r2SCAN+U run on PrYO3 [Pnma] finished: mass density = 6.12 g cm⁻³, decomposition energy (negative if stable) = 26 meV per atom